DFT results

We ran DFT (PBEsol) on orthorhombic Ca<sub>4</sub>MgTe<sub>5</sub> (space group Immm, #71) (+2% biaxial strain in the (001) plane, other dimensions held) and found that its lowest ω<sub>opt</sub>(Γ) (< 0 if imaginary) is -45.43 cm-1, its average ε<sub>∞</sub> is 7.128 and its zero-frequency electronic refractive index (directional average) is 2.670.
We ran r²SCAN+D3(BJ)-ATM on zinc-blende gallium(III) nitride (space group F-43m, #216) and found that its calculated band-gap energy is 2.17 eV. In the lab, it shows a band gap of 3.24 eV (zincblende, 300 K, direct).
We ran HSE06 hybrid DFT on rhombohedral InBP<sub>2</sub> (space group R3m, #160) (+2.4% uniaxial strain along [1-100], other dimensions held) and found that its calculated minimum direct band gap is 0.733 eV.
When Al3As2Sb (space group Imm2) is calculated with MACE-MPA-0+D3(BJ) (machine-learned potential), the V/N is 24.4 Å3/atom.
When PdZn2 (space group Fm-3m) is calculated with DFT (PBEsol) (remark: without LO-TO splitting), the maximum zone-center phonon frequency (no LO-TO splitting) is 191 cm-1.
We ran DFT (PBEsol) on monoclinic MgP<sub>4</sub> (magnesium tetraphosphide) (space group P2<sub>1</sub>/c, #14) and found that its formation energy from the elements is -0.33 eV per atom.
We ran DFT-LDA on orthorhombic HfSnGe<sub>2</sub>O<sub>8</sub> (space group Cmmm, #65) and found that its directionally averaged hole effective mass (harmonic mean) is 1.481 mₑ.
We ran r2SCAN meta-GGA on trigonal HfMoSi<sub>2</sub>C<sub>4</sub> (space group P3m1, #156) and found that its lattice constant a is 3.224 angstrom, its lattice parameter c is 10.96 angstrom, its density ρ is 6.371 g/cm3, its mean NN distance is 1.942 angstrom, its shortest Si–neighbor distance in the first coordination shell is 1.843 angstrom and its largest Si–ligand distance in the first coordination shell is 1.958 angstrom.
We ran PET-OMat-S (machine-learned potential) on hexagonal Sc<sub>4</sub>AlGaN<sub>2</sub> (space group P-6m2, #187) and found that its formation energy from the elements is -1.19 eV per atom.
We ran PET-MAD-S 1.6 (machine-learned potential) on M-type lutetium orthotantalate (-2.4% biaxial strain in the (001) plane, other dimensions held) and found that its strain energy is 16.52 meV per atom and its mean in-plane stress σ<sub>∥</sub> (positive = tensile) is -9.982 GPa.
We ran DFT-LDA on TaRu2 (space group P63/mmc) and found that its density of states within about 0.2 eV of the Fermi energy is 0.955 states/eV per atom.
When cubic ordered Mg<sub>0.75</sub>Hg<sub>0.25</sub>Te (space group P-43m, #215) is calculated with PET-OMAD-S (machine-learned potential), the lowest ω<sub>opt</sub>(Γ) (< 0 if imaginary) is 18.54 cm-1.
When MgCdZn2Te4 (space group P-4m2) is calculated with r2SCAN meta-GGA, the lattice constant a is 4.452 angstrom, the lattice parameter c is 12.71 angstrom, the density ρ is 5.129 g/cm3 and the mean NN distance is 2.703 angstrom.
We ran DFT (PBEsol) on hexagonal Sc<sub>3</sub>Cu<sub>4</sub>Si<sub>2</sub> (space group P-62m, #189) and found that its single-crystal elastic constant C33 is 184.7 GPa, its single-crystal elastic constant C44 is 91.21 GPa, its Poisson's ratio (Voigt–Reuss–Hill average) is 0.265, its polycrystalline longitudinal elastic wave velocity v<sub>l</sub> is 6.233 km/s, its shear sound speed (polycrystalline) is 3.525 km/s and its Debye temperature from elastic constants is 472.6 K.
We ran r²SCAN+D3(BJ) on triclinic CuC<sub>2</sub>N<sub>2</sub>Se<sub>2</sub> (space group P-1, #2) and found that its largest local spin magnetic moment μ<sub>spin</sub> is 0.495 μ_B.
We ran DFT (PBEsol) on rhombohedral Cd<sub>2</sub>HgZnS<sub>4</sub> (space group R3m, #160) and found that its lattice constant a is 4.037 angstrom, its lattice parameter c is 39.84 angstrom, its density ρ is 5.485 g/cm3 and its mean NN distance is 2.447 angstrom.
We ran HSE12 on rhombohedral SrNi<sub>2</sub>Al (space group R-3m, #166) and found that its calculated band-gap energy is 0.00 eV.
We ran HSE06 hybrid DFT on monoclinic ordered Sn<sub>0.25</sub>Si<sub>0.375</sub>Ge<sub>0.375</sub> (space group Pm, #6) and found that its bulk modulus is 71 GPa.
When monoclinic Zn<sub>2</sub>C<sub>3</sub> (space group C2/m, #12) is calculated with r2SCAN meta-GGA, the density ρ is 4.782 g/cm3, the mean NN distance is 1.623 angstrom, the lattice constant a is 6.158 angstrom, the unit-cell edge length b is 3.586 angstrom, the lattice parameter c is 5.746 angstrom and the cell angle beta (conventional cell) is 114.1 degrees.
We ran DFT (PBEsol) on hexagonal RuSi<sub>2</sub>Al<sub>6</sub> (space group P-62m, #189) (remark: without LO-TO splitting) and found that its maximum zone-center phonon frequency (no LO-TO splitting) is 359 cm-1.
When trigonal BaScPd<sub>2</sub>Ga<sub>2</sub> (space group P-3m1, #164) is calculated with r2SCAN meta-GGA, the e-ph resistivity at 300 K (I ∥ ab) is 36.62 μΩ·cm, the c-axis electron-phonon resistivity at 300 K is 136.7 μΩ·cm, the electron-phonon coupling constant λ is 0.656 and the 300 K electron mean free path is 3.473 nm.
When tetragonal AuPd<sub>2</sub>Sn (space group P4/mmm, #123) is calculated with r2SCAN meta-GGA, the V/N is 16.8 Å3/atom.
We ran SCAN on tetragonal Mg<sub>2</sub>CdZnO<sub>4</sub> (space group P-4m2, #115) (+3% biaxial strain in the (001) plane) and found that its calculated minimum direct band gap is 1.831 eV.
When tetragonal MoNbAl<sub>2</sub> (space group P4/mmm, #123) (on the lattice of TiNbAl2) is calculated with MS1 (remark: doubtful), the average Fermi velocity is 5.067 10⁵ m/s.
We ran TASK on trigonal Hf<sub>2</sub>N<sub>2</sub>Se (space group P-3m1, #164) and found that its calculated minimum direct band gap is 2.700 eV.
We ran r2SCAN meta-GGA on tetragonal CdSiN<sub>2</sub> (space group I-42d, #122) and found that its lattice constant a is 4.801 angstrom, its lattice parameter c is 8.165 angstrom, its density ρ is 5.947 g/cm3 and its mean NN distance is 1.880 angstrom.
When CsRbAgSb (space group Ama2) (+1.5% biaxial strain in the (001) plane) is calculated with r2SCAN meta-GGA, the calculated minimum direct band gap is 1.485 eV.
We ran SevenNet-l3i5 (machine-learned potential) on NbWRuC (space group P-6m2) (remark: without LO-TO splitting) and found that its maximum zone-center phonon frequency (no LO-TO splitting) is 527 cm-1.
We ran GW (G0W0@HSE06) on triclinic BaAu<sub>2</sub>SiTe<sub>3</sub>Se (space group P1, #1) and found that its calculated band-gap energy is 1.63 eV.
When CaMg2Pt3 (space group P4/mmm) is calculated with PET-OMat-S (machine-learned potential), the single-crystal elastic constant C44 is 58.96 GPa, the Poisson's ratio (Voigt–Reuss–Hill average) is 0.328, the polycrystalline longitudinal elastic wave velocity v<sub>l</sub> is 3.829 km/s, the shear sound speed (polycrystalline) is 1.938 km/s and the Debye temperature from elastic constants is 249.6 K.
We ran r²SCAN+D3(BJ)-ATM on monoclinic Rb<sub>2</sub>InScS<sub>4</sub> (space group P2/m, #10) and found that its electron band mass is 0.43 mₑ.
We ran WC on tetragonal Mo<sub>2</sub>Ru (space group P4/mmm, #123) and found that its density of states within about 0.2 eV of the Fermi energy is 1.325 states/eV per atom.